DFT results

## AgTaNbSb3 (space group I212121), on the lattice of CuTaNbSb3
DFT (r2SCAN) results
N(E) within ~0.4 eV of EF: 0.497 states/eV per atom

## S6Si5 (space group C2/m), [100] axis strained uniaxially by +1.6%
DFT (PBEsol) results
N(E) within ~0.4 eV of EF: 0.290 states/eV per atom
strain energy per atom: 1.360 meV/atom
σ (uniaxial, tension positive): 1.598 GPa

## CoNi3Sn6Y (space group Cm), -3% biaxial strain in (001), no Poisson relaxation
DFT (r2SCAN) results
N(E) within ~0.4 eV of EF: 0.494 states/eV per atom
strain energy per atom: 26.35 meV/atom
mean in-plane stress σ∥ (positive = tensile): -7.838 GPa

## Ge2MoTaTi2 (space group Pmc21)
OFR2 results
N(E) within ~0.4 eV of EF: 0.385 states/eV per atom

## trinickel boride (space group I-42m), using the Fe3B cell parameters
hybrid DFT (HSE06) results
N(E) within ~0.4 eV of EF: 0.467 states/eV per atom

## TaAlSi (space group P21/m), +1.5% biaxial strain in the (010) plane
BEEF-vdW results
N(E) within ~0.4 eV of EF: 0.379 states/eV per atom

## NaO9Pb3Ta2 (space group P-3m1)
DFT (r2SCAN) results
N(E) within ~0.4 eV of EF: 0.652 states/eV per atom

## Bi8CoRh2Zn (space group I4/mmm)
DFT (r2SCAN) results
N(E) within ~0.4 eV of EF: 0.489 states/eV per atom

## ordered IrRhZnAl0.75In0.25 (space group P-42m)
hybrid DFT (HSE06) results
remark: doubtful
N(E) within ~0.4 eV of EF: 0.229 states/eV per atom

## As3BiC2Y8 (space group Amm2), using the Y8C2BiSb3 cell parameters
BEEF-vdW results
N(E) within ~0.4 eV of EF: 0.753 states/eV per atom

## Ti2TaNbCo12 (space group P4/mmm), +1.6% uniaxial strain along [100]
hybrid DFT (HSE06) results
N(E) within ~0.4 eV of EF: 0.279 states/eV per atom

## Au9Bi2In3Sb (space group R3), P = 4 GPa
MN15-L results
N(E) within ~0.4 eV of EF: 0.319 states/eV per atom

## Cr5CuSe8 (space group F-43m), +2.4% biaxial strain in (001), no Poisson relaxation
r2SCAN-L results
N(E) within ~0.4 eV of EF: 0.311 states/eV per atom
near-EF spin polarization: 87.81 %
largest local spin magnetic moment μ_spin: 3.500 μB

## Mg3Sn3TaZn3Zr2 (space group P-1), P-1 chemical order, 44% hetero-pairs
hybrid DFT (HSE06) results
N(E) within ~0.4 eV of EF: 0.344 states/eV per atom

## MnFeIr2Co2In2 (space group P-4m2), P-4m2 order with 100% unlike pairs
vdW-DF2 results
N(E) within ~0.4 eV of EF: 0.540 states/eV per atom
near-EF spin polarization: 14.08 %
largest local spin magnetic moment μ_spin: 3.284 μB

## Ba7Bi3O2 (space group I4/mmm)
optB88-vdW results
N(E) within ~0.4 eV of EF: 0.453 states/eV per atom

## C20H20F6O4PS12 (space group P-1), at 1.5 GPa
DFT (LDA) results
N(E) within ~0.4 eV of EF: 0.062 states/eV per atom

## ZrCoSi (space group Pnma)
rev-vdW-DF2 results
N(E) within ~0.4 eV of EF: 0.710 states/eV per atom

## Au4AlGa (space group Pmc21)
vdW-DF2 results
N(E) within ~0.4 eV of EF: 0.233 states/eV per atom

## Ag12AuGa3 (space group Fmm2)
N12 results
remark: doubtful: the average over energy may be far from the value at the Fermi level itself, and can even change the other way
N(E) within ~0.4 eV of EF: 0.292 states/eV per atom

## Cu3PtRuTa (space group R3m)
BLYP results
N(E) within ~0.4 eV of EF: 0.806 states/eV per atom

## N4SnTiV (space group Cmc21)
HISS results
N(E) within ~0.4 eV of EF: 0.108 states/eV per atom

## CoIr2PdSi2 (space group P3m1), biaxial ε∥ = -2%, (0001) plane
r2SCAN+rVV10 results
N(E) within ~0.4 eV of EF: 0.494 states/eV per atom
near-EF spin polarization: -27.22 %
largest local spin magnetic moment μ_spin: 1.656 μB
strain energy per atom: 12.77 meV/atom
mean in-plane stress σ∥ (positive = tensile): -7.528 GPa

## BaSrCa2Zn4Ge4 (space group C2/m), on the lattice of BaSrCa2Zn4Sn4
DFT (PBEsol) results
remark: doubtful
N(E) within ~0.4 eV of EF: 0.254 states/eV per atom